| Compound | Symmetry | Case | Functional | Remark | Result |
|---|---|---|---|---|---|
| adsorbate-free Al(111) | - | reaction OMe* → H2C=O* + H* (ligand's decomposition on a metal; following MeOH → OMe* + H), slab model with a 1.10 nm² lateral cell | r2SCAN+rVV10 | - | activation energy barrier (E$_a$) 1.92 eV; activation energy for the back reaction 1.09 eV |
| alpha-quartz SiO$_2$ | P3$_2$21 | oxygen-site carbon complexed with a vacant oxygen site, total magnetization (μB): 1 for q = +1, 2 for q = 0 | DD-r2SCAN | the spin is unsure | trap level E$_t$ − E$_v$ (0/1+) 5.36 eV; donor ionization energy (0/1+) 5.22 eV |
| bare NiSi(010), in the setting Pnma, whose b is the shortest axis | - | surface Si atom (bonded to 4 Ni and Si, and to N of the adsorbate; 0.1 Å above the adsorbate-free surface's top heavy atom; one of 3 alike) beside reacted Sn(NMe2)4 (split into C6H18N3Sn (on Ni and Si) and C2H6N (on Si)), coverage 0.44 per nm² | r2SCAN+rVV10 | the thin slab distorts; the surface is metastable, as it has a lower form; other products may be lower | minimum Si–Ni bond length 2.24 angstrom; longest Si-Ni bond distance 2.42 angstrom; silicon–silicon bond length 2.46 angstrom; Si–N(ads) bond length 1.89 angstrom |
| 4H-SiC | - | antisite carbon on the silicon sublattice complexed with carbon-site chlorine, hk configuration, C(h) and Si(k) sites, total magnetic moment 1 μ_B for q = 0 and 0 μ_B for q = -1 | r2SCAN | the same atoms are lower as another defect; depends on the cell's size; this method missed its lab check | acceptor ionization energy (1-/0) 2.50 eV; trap depth E$_c$ − E$_t$ (1-/0) 0.10 eV |
| 6-atom manganese cluster on an unsupported MoS$_2$ monolayer with one out of 16 upper-layer S atoms missing | - | lowest-energy structure found, unreacted with the surface | HSE06+D3(BJ)//r2SCAN+rVV10 | the same calculation in r2SCAN+rVV10 missed its lab check | average binding energy per atom of the supported cluster, free-atom reference (positive = bound) 2.11 eV |
| V2N | P-31m | interstitial C, most stable site, C taken from diamond | PBEsol on rescaled r2SCAN geometries | not checked against measurements; the lowest interstitial has a host atom off its site, which may take a high barrier to reach; in the undisturbed crystal it would dissolve less, bind to vacancies more strongly and perhaps move faster | solution energy without ZPE correction -0.09 eV |
| amorphous oxide with a metal composition of In:Ga:Zn = 2:3:1 | - | H atom (of a hydroxyl; nearest O at 0.968 and 2.14 Å; its O has Zn at 2.05 Å (which has 4 O), In at 2.16 Å (4 O)) at interstitial H (charge -1; as a hydroxyl; nearest metals Zn at 2.4 Å, Zn at 2.5 Å, In at 2.6 Å, Ga at 2.9 Å and Ga at 3.3 Å) | HSE06 on r2SCAN geometries | such values missed their lab check, which had only other elements; a learned potential made the glass; metals trap two of the electrons, and in HSE06 such forms are almost never as stable as charge +1; includes a lasting rearrangement of the glass | nuclear quadrupole coupling constant C_Q of ²H 0.296 MHz; electric field gradient asymmetry parameter 0.02 |
| uncharged aqueous species [GeF$_2$(H$_2$O)] | - | S = 0 state in trigonal-pyramidal geometry | B3LYP-D4/C-PCM with no outer waters | - | bond length r(O-H) at the H bearing the most positive charge 0.975 angstrom; zero point energy E$_{ZP}$ 72.9 kJ mol⁻¹; Ge coordination number 3 |
| In$_2$O$_3$ (bixbyite), (111) surface, no adsorbates | - | reaction In(OiPr)* + iPrOH(g) → In(OiPr)2* + H* (on O) at a top In atom (originally bonded to 5 O), periodic surface cell, 1.78 nm² in area | r2SCAN+rVV10 | not checked against measurements; a state may be metastable | ΔE$_{uptake}$ of the ligand -0.99 eV |
| Au at the Σ13 (510)[001] symmetric tilt grain boundary in bcc Mo | - | substituting on the most compressed Mo site, one solute atom per 0.76 nm² | r2SCAN | this method missed its lab check | energy of the segregated solute minus that of the solute on a substitutional site in bulk Mo -0.25 eV |
| atomic B on the Si-terminated C49-TiSi2(021) surface | - | axes a < c < b, 1.2 B atoms/nm², most stable site | r2SCAN+rVV10 on rescaled rev-vdW-DF2 geometries | the same calculation in rev-vdW-DF2 missed its lab check on pure metals; the real surface would probably be partly covered by its own adatoms | reaction energy ΔE of BH$_3$(g) → B(ads) + 3/2 H$_2$(g) (ΔE < 0 exothermic) -0.79 eV |
| amorphous indium-gallium oxide (2:1 In:Ga) | - | Ga atom (neighbours O at 1.90, 1.90, 1.90 and 1.95 Å; H at 1.72 Å; nearest metal Ga at 2.98 Å; 1.72 Å from the defect) at interstitial H (charge -1; as H on metal; nearest metals Ga at 1.7 Å, In at 1.9 Å, In at 2.9 Å, In at 3.2 Å and Ga at 3.6 Å) | LAK on r2SCAN geometries | such values missed their lab check; a learned potential made the glass; usually not the lowest form at this charge | C_Q(⁷¹Ga) 10.9 MHz; electric field gradient asymmetry parameter 0.86 |
| Cl/Si(111) (initially one Cl atop each surface Si) with 5.2 × 10¹⁴ cm⁻² of the Cl replaced by F | - | recoil ejection of SiF from the surface, 1.15 nm² cell, 0 K, one simulation of a 7.684 eV kick along the outward normal to the whole SiF unit, which is anchored by 3 Si-Si bonds and whose Si sits 2.06 Å below the top atom | r2SCAN molecular dynamics | - | E$_k$ of SiF normal to the surface (t = 9.41 fs) 6.77 eV; E$_k$ of SiF normal to the surface (t = 19.96 fs) 4.66 eV; E$_k$ of SiF normal to the surface (t = 33.5 fs) 2.64 eV; E$_k$ of SiF normal to the surface (t = 49.78 fs) 2.00 eV; E$_k$ of SiF normal to the surface (t = 67.86 fs) 1.59 eV; E$_k$ of SiF normal to the surface (t = 90.69 fs) 1.22 eV |
| CoSi$_2$ | Fm$\bar{3}$m | interstitial rhenium atom complexed with a vacant cobalt site, in a hole beside the vacant site | r2SCAN | - | Ω$_{rel}$ (supercell size: 192 sites) 10.9 Å³; minimum interatomic distance between the defect atom and Si 2.36 angstrom; separation between the Re defect and the vacancy center 2.46 angstrom; net atomic charge of the Re defect atom from Bader analysis -0.98 e |
| amorphous indium-gallium oxide (1:2 In:Ga) | - | O atom (neighbours Ga at 1.80 Å (which has 4 O), Ga at 1.86 Å (4 O), In at 2.22 Å (5 O)), non-defective cell, melt-quench realization 8, spectrum broadened by 1 eV, photon energies calibrated using the experimental ZnO peak | r2SCAN with a full core hole | not checked against measurements; a learned potential made the glass | peak absorption cross section at the oxygen K edge (1st peak out of 2) 0.90 Mb; σ$_{abs}$ at O K-edge peak 2 of 2 1.02 Mb |
| amorphous Ga-Zn oxide (Ga:Zn = 2:1) | - | O atom (of a hydroxyl; neighbours Ga at 1.89 Å (which has 4 O), Ga at 1.89 Å (4 O); H at 1.048 Å; 1.05 Å from the defect) at interstitial H (charge +1; as a hydroxyl; nearest metals Ga at 2.2 Å, Ga at 2.3 Å, Ga at 2.6 Å, Ga at 2.8 Å and Ga at 3.4 Å) | LAK with a full core hole on r2SCAN geometries | such values missed their lab check; a learned potential made the glass | O K-edge XAS onset shift vs. the same atom in the defect-free structure 1.36 eV; O K-edge NEXAFS centroid shift referenced to the same atom without the defect 1.05 eV |
| zinc-blende SiGe | F-43m | Hg on Si's site, an ordered alloy, charge +1, spin 3/2, about Td symmetry, nucleus: Si with 4 Ge at 2.40 Å, 6.8 Å from the atom with the most spin, mean of 12 alike, the lower in isotropic coupling's size of 2 such | DD-PBE0 on HSE06 geometries | the ground state is unsure; probably depends on the cell's size; sensitive to the k-mesh | ∫(ρ↑ − ρ↓) dV over the atom's Voronoi cell 0.004 electrons |
| MoP | P$\bar{6}$m2 | vacancy-mediated migration of silicon, substituting for Mo, as a complex with a vacant Mo site | PBEsol on r2SCAN geometries | not checked against measurements; a structure wasn't relaxed in its final electronic state; activation energies built on it missed their lab check | migration barrier within the (001) plane 3.67 eV; upper bound on the 3D migration barrier 4.42 eV; peak energy of the highest impurity–vacancy exchange step, measured from the most strongly bound impurity–vacancy pair 3.67 eV |
| cuprite (Cu$_2$O) | - | copper-site zinc complexed with an interstitial hydrogen atom, charge 0, C1 but nearly Cs symmetry, local vibrational mode: the highest of 3, mainly a stretch of Zn-H | r2SCAN | the structure may be metastable in r2SCAN | H→D isotope shift of the defect's harmonic vibrational frequency -452.3 cm⁻¹; H/D wavenumber ratio in the harmonic approximation on deuteration of the defect 1.403 |
| gas-phase reaction SiCl$_3$F + HCl → SiCl$_4$ + HF | - | - | PW6B95-D3(BJ)//ωB97X-D3(BJ) | the same calculation in ωB97M-V missed its lab check on activation energies | activation enthalpy ΔH‡ at 298 K for the singlet pathway from isolated reactants 169.3 kJ mol⁻¹ |
| isolated Re adatom on single-layer WS$_2$ | - | - | transition-state theory on rev-vdW-DF2 with r2SCAN+rVV10's prefactor | the same calculation in r2SCAN+rVV10 missed its lab check on barriers; the adatom is metastable, as it's lower once it enters or rearranges the surface; assumes that the spin changes freely along the path | site-to-site jump frequency per path along the easiest direction at 25 °C 0.00021 s⁻¹; site-to-site jump frequency per path along the easiest direction at 100 °C 0.58 s⁻¹; site-to-site jump frequency per path along the easiest direction at 250 °C 5000 s⁻¹; site-to-site jump frequency per path along the easiest direction at 400 °C 760000 s⁻¹ |
| O_i near the a-HfO$_2$/a-Al$_2$O$_3$ interface | - | host a-Al$_2$O$_3$, depth from interface 2: 0.9 Å, bonded neighbors: 2 O at q = +2, 2 Al and 2 Hf at q = -2 | HSE06 | one site in one model; a metastable level; includes a wider rearrangement of the stack; the defect moves or rebonds away from this site; not converged with the cell's size; this method missed its lab check | (-1/-2) charge transition level above the VBM of amorphous Al$_2$O$_3$ 1.19 eV; energy from the -1/-2 transition level up to the amorphous Al$_2$O$_3$ CBM 4.25 eV |
| wz-MgO with 8 Zn in place of Mg in 16 formula units | - | single SQS, zero stress, space group P1 | HSE06 on r2SCAN+rVV10 geometries | not checked against measurements; the wurtzite cell's phonons weren't tested | computed energy band gap 3.76 eV |
| reaction Ni(CH2CHCH2)(Cp)* → Ni(Cp)* + CH2CHCH2* on Ni-terminated δ-Ni2Si(100) (axes b < a < c) precovered with 22.9 Ni per nm² | - | slab area 1.05 × 10⁻¹⁴ cm² per cell | rev-vdW-DF2 | this method missed its lab check on clean surfaces' barriers; the barrier may be too high, as the path starts above the reactants' lowest state; the program warned about an electronic state; no saddle was found on the path; the clean surface's value is doubtful | E$_{max}$(covered) − E$_{max}$(clean) along the proposed path, each referenced to the gas -0.60 eV |